Computed values

At the DFT-r2SCAN level, an In atom (bonded to 5 O at 2.07 to 2.29 Å) in amorphous In-Zn oxide (In:Zn = 1:1) (defect-free, quenched sample 4) (remark: such values missed their lab check, which had only other elements; a learned potential made the glass) shows a ¹¹⁵In quadrupole coupling C_Q (eQV_zz/h) of -188 MHz and a quadrupolar asymmetry parameter η<sub>Q</sub> of 0.57.
At the HSE06 on r²SCAN geometries level, an In atom (neighbours O at 2.09, 2.09, 2.14 and 2.30 Å; H at 1.84 Å; nearest metal Ga at 3.14 Å; 1.84 Å from the defect) at an O vacancy holding one H (charge -1; as H on metal; the missing O was bonded to 1 In, 2 Ga and 1 Zn; nearest metals Ga at 2.0 Å, Zn at 2.0 Å, Ga at 2.2 Å, In at 2.4 Å and Zn at 3.3 Å) in InGaZnO<sub>4</sub> in the amorphous state (remark: such values missed their lab check, which had only other elements; a learned potential made the glass; it may ionize in a larger cell; metals trap two of the electrons, and in HSE06 such forms are almost never as stable as charge +1) shows a ¹¹⁵In quadrupole coupling C_Q (eQV_zz/h) of -172 MHz and a quadrupolar asymmetry parameter η<sub>Q</sub> of 0.77.
According to HSE06 on r²SCAN geometries, an In atom (bonded to 4 O and 1 H; to 5 O without the defect; 1.94 Å from the defect) at an O vacancy holding one H (charge +1; as H on metal; the missing O was bonded to 3 In and 1 Ga; nearest metals In at 2.0 Å, In at 2.2 Å, In at 2.3 Å, Ga at 2.8 Å and Zn at 3.2 Å) in amorphous mixed oxide of indium, gallium and zinc in the atomic proportions 3:1:2 (remark: such values missed their lab check, which had only other elements; a learned potential made the glass) has a ¹¹⁵In quadrupole coupling C_Q (eQV_zz/h) of -114 MHz.
According to HSE06 on r²SCAN geometries, an In atom (with a share of the trapped electrons; neighbours O at 2.11, 2.20, 2.21 and 2.22 Å; nearest metal In at 3.11 Å; 1.69 Å from the defect) at an O vacancy (charge 0; the missing O was bonded to 3 In; nearest metals In at 1.7 Å, In at 2.0 Å, In at 2.6 Å, In at 3.8 Å and In at 3.8 Å) in amorphous In2O3 (remark: such values missed their lab check, which had only other elements; a learned potential made the glass; it may ionize in a larger cell; the sign means little, as η is near 1) has a ¹¹⁵In quadrupole coupling C_Q (eQV_zz/h) of -156 MHz and a quadrupolar asymmetry parameter η<sub>Q</sub> of 0.90.
According to LAK on r²SCAN geometries, an In atom (bonded to 4 O; to 6 O without the defect; 2.52 Å from the defect) at interstitial H (charge -1; as a hydroxyl; nearest metals Zn at 2.4 Å, Zn at 2.5 Å, In at 2.5 Å, Zn at 2.5 Å and In at 2.9 Å) in amorphous In-Ga-Zn oxide (In:Ga:Zn = 5:1:6) (remark: such values missed their lab check, which had only other elements; a learned potential made the glass; metals trap two of the electrons, and in HSE06 such forms are almost never as stable as charge +1; includes a lasting rearrangement of the glass) has a ¹¹⁵In quadrupole coupling C_Q (eQV_zz/h) of 211 MHz.
At the r²SCAN with semicore states level, an In atom (bonded to 5 O at 2.05 to 2.19 Å) (the lower in coupling of 2 such) in amorphous In-Ga-Zn oxide (In:Ga:Zn = 4:1:1) (defect-free, quenched sample 4) (remark: such values missed their lab check, which had only other elements; a learned potential made the glass) shows a ¹¹⁵In quadrupole coupling C_Q (eQV_zz/h) of -205 MHz.
At the HSE06 on r²SCAN geometries level, an In atom (bonded to 6 O and 1 H; to 6 O without the defect; 2.44 Å from the defect) at interstitial H (charge -1; as H on metal; nearest metals Zn at 1.6 Å, In at 2.0 Å, In at 2.4 Å, Zn at 2.8 Å and Ga at 3.7 Å) in amorphous mixed oxide of indium, gallium and zinc in the atomic proportions 2:1:1 (remark: such values missed their lab check, which had only other elements; a learned potential made the glass; usually not the lowest form at this charge; includes a lasting rearrangement of the glass) shows a ¹¹⁵In quadrupole coupling C_Q (eQV_zz/h) of 221 MHz.
According to LAK on r²SCAN geometries, an In atom (bonded to 6 O; 3.93 Å from the defect) at an O vacancy holding one H (charge +1; as H on metal; the missing O was bonded to 3 In and 1 Zn; nearest metals Zn at 1.9 Å, In at 2.2 Å, In at 2.3 Å, In at 2.7 Å and Zn at 3.6 Å) in amorphous mixed oxide of indium, gallium and zinc in the atomic proportions 1:1:2 (remark: such values missed their lab check, which had only other elements; a learned potential made the glass; includes a lasting rearrangement of the glass) has a ¹¹⁵In quadrupole coupling C_Q (eQV_zz/h) of 189 MHz.
At the r²SCAN with semicore states level, an In atom (bonded to 6 O at 2.11 to 2.29 Å) in amorphous In-Ga-O with In:Ga = 1:1 (defect-free, quenched sample 4) (remark: such values missed their lab check, which had only other elements; a learned potential made the glass; the sign means little, as η is near 1) shows a ¹¹⁵In quadrupole coupling C_Q (eQV_zz/h) of 194 MHz.
At the DFT-r2SCAN level, an In atom (bonded to 5 O; 3.01 Å from the defect) at interstitial H (charge -1; as a hydroxyl; nearest metals Ga at 2.4 Å, In at 2.4 Å, In at 2.7 Å, Ga at 2.9 Å and In at 2.9 Å) in amorphous mixed oxide of indium, gallium and zinc in the atomic proportions 5:1:3 (remark: such values missed their lab check, which had only other elements; a learned potential made the glass; the structure isn't a minimum in HSE06; metals trap two of the electrons, and in HSE06 such forms are almost never as stable as charge +1; includes a lasting rearrangement of the glass) shows a ¹¹⁵In quadrupole coupling C_Q (eQV_zz/h) of 152 MHz and a quadrupolar asymmetry parameter η<sub>Q</sub> of 0.69.
At the DFT-r2SCAN level, an In atom (with a share of the trapped electrons; neighbours O at 2.09, 2.21, 2.23, 2.35 and 2.44 Å; nearest metal In at 2.84 Å; 2.16 Å from the defect) at an O vacancy (charge 0; the missing O was bonded to 2 In and 2 Zn; nearest metals In at 1.7 Å, In at 2.2 Å, Zn at 2.2 Å, Zn at 2.6 Å and In at 3.4 Å) in amorphous In-Ga-Zn oxide (In:Ga:Zn = 4:2:3) (remark: such values missed their lab check, which had only other elements; a learned potential made the glass) shows a ¹¹⁵In quadrupole coupling C_Q (eQV_zz/h) of -221 MHz and a quadrupolar asymmetry parameter η<sub>Q</sub> of 0.86.
At the DFT-r2SCAN level, an In atom (bonded to 5 O at 2.09 to 2.21 Å) in amorphous mixed oxide of indium, gallium and zinc in the atomic proportions 3:1:1 (defect-free, quenched sample 1) (remark: such values missed their lab check, which had only other elements; a learned potential made the glass) shows a ¹¹⁵In quadrupole coupling C_Q (eQV_zz/h) of -89 MHz and a quadrupolar asymmetry parameter η<sub>Q</sub> of 0.32.